First-principles data

| Formula | Space group | Case | Functional | Remark | Result |
|---|---|---|---|---|---|
| anatase polymorph of TiO2 with 4 Al and 4 Ta incorporated substitutionally at Ti sites for every 8 formula units | - | most stable configuration found, cell and ions fully relaxed, P2/c symmetry, ideal anatase axes (a ≤ b), single-domain response at fixed strain, T = 0 K | GGA-PBEsol | the same calculation in r2SCAN+rVV10 missed its lab check | average static dielectric constant 13.6; static k-value in the a direction 13.0; static permittivity εb 13.0; c-axis static κ 14.7 |
| a 6-atom Nb cluster on W(110) | - | lowest flat-lying form | r2SCAN+rVV10 | - | shortest Nb-Nb bond length in the cluster 2.67 Å; min. distance to a surface tungsten atom 2.58 Å; net Bader charge of the cluster 1.37 e; net spin magnetisation of the cluster by Hirshfeld partitioning 0.8 Bohr magnetons; E_adh (vs. isolated cluster at its as-adsorbed geometry, positive if bound) 26.18 eV |
| Al(CH2CHCH2)(C2H5)2 adsorbed on the Al/Ni-terminated NiAl(110) surface | - | - | detailed balance with unit sticking on optB88-vdW//rev-vdW-DF2 | the same calculation in rev-vdW-DF2 missed its lab check on binding energies | log10 of the rate constant for desorption in s⁻¹ at 200 °C 3.2; log10 of the rate constant for desorption in s⁻¹ at 300 °C 5.8; log10 of the rate constant for desorption in s⁻¹ at 400 °C 7.7 |
| amorphous Ta2O5 with 4.7 OH per nm² | - | reaction O-H* + Ru(EtCp)(NC4H4) → O-Ru(NC4H4)* + EtCpH (Ru(EtCp)(NC4H4) = (ethylcyclopentadienyl)(pyrrolyl)ruthenium), 1.27 nm² cell | ωB97M-V//r2SCAN+rVV10 | not checked against measurements; one patch of a glass that a learned potential made; the slab has a lower form | reaction energy before product desorption, relative to the separated reactants -0.16 eV; reaction energy from the separated reactants to the separated products 1.25 eV; desorption energy E_des of the gas-phase product 1.41 eV |
| Ir | #225 | B at an interstitial site (B_i), B2H6 and H2 partial pressures of 1 bar each, compound formation neglected | r²SCAN | this method missed its lab check on heats of solution | log₁₀ ceq (dissolved B atoms per host atom, T = 100 °C) -6.9 |
| amorphous Al2O3 surface at a coverage of 7.2 OH per nm² | - | Cl atom (bonded to Si) of intact adsorbed Si(nPr)Cl3, θ = 0.90 nm⁻² | HSE06 ΔSCF on r2SCAN+rVV10 geometries | not checked against measurements; one small patch, and a learned potential made the glass; the surface is metastable, as it has a lower form; at best metastable, as a reacted form is lower; a bond of the surface opens | core-level Cl 2p3/2 binding-energy shift (relative to Cl bonded to Si in gaseous Si(nPr)Cl3) -1.25 eV |
| gas-phase reaction Zn(OtBu)2 + H2S → Zn(OtBu)(SH) + tBuOH | - | - | transition-state theory on PBE0-D3(BJ) | not checked against measurements; the reactants first form a complex; the barrier from the reactants' complex may be much higher | log10(k_obs/s⁻¹) under pseudo-first-order conditions, 100 Pa co-reactant, 200 °C 4.7; log10(k_obs/s⁻¹) under pseudo-first-order conditions, 100 Pa co-reactant, 300 °C 4.2; log10(k_obs/s⁻¹) under pseudo-first-order conditions, 100 Pa co-reactant, 400 °C 3.9 |
| Si(100)-(2×1):H with one H per dimer atom | - | PCl3 adsorbed, slab cell with a surface area of 1.18 nm² | transition-state theory on ωB97M-V//r2SCAN+rVV10 | not checked against measurements | log10[k_des,mol (s⁻¹)] at 150 °C 12.5 |
| hydrogen interstitial in melt-quenched amorphous InGaZnO4 (270 K/ps) | - | 168-atom supercell, sample 8, EF at the CBM, referenced to ½H2 | HSE06 (relaxed in HSE06) | a learned potential made the glass; the activation energy is too high, to judge by measurements | sum of the lowest formation energy and the long-range migration barrier, charge +1 0.31 eV |
| adsorbed Co4 cluster on the basal plane of monolayer 1T-HfS2 | - | before reaction with the surface | r2SCAN+rVV10 | this method missed its lab check; the flat form isn't level | energy of the heaped or upright form less the flat-lying form 1.11 eV |
| hydroxylated HfO2 (monoclinic) (-111), 2.3 terminal + 2.3 bridging OH/nm^2 | - | reaction O-H* + O-Hf(NEtMe)3* → (O)2Hf(NEtMe)2* + HNEtMe (later ligand exchange; following O-H* + Hf(NEtMe)4 → O-Hf(NEtMe)3* + HNEtMe; the grafted Hf is bonded to two O of the surface), lateral cell area of 1.31 nm² | transition-state theory on HSE06-D3(BJ)//r2SCAN+rVV10 | r2SCAN+rVV10 missed its lab check on barriers; a higher saddle may lie on the way; the products lie above the transition state | log10(k/s⁻¹) at 100 °C -1.6; log10(k/s⁻¹) at 200 °C 1.6; log10(k/s⁻¹) at 300 °C 3.7; log10(k/s⁻¹) at 400 °C 5.1 |
| Cl-terminated Si0.5Ge0.5(100)-(2×1) (one Cl per dimer atom) | - | band of the Ge-Cl stretch of Cl bonded to Ge (4 modes per cell), A_cell = 1.2 nm² | rev-vdW-DF2 | one random arrangement of the alloy | harmonic freq. (intensity-weighted avg.) 384 1/cm |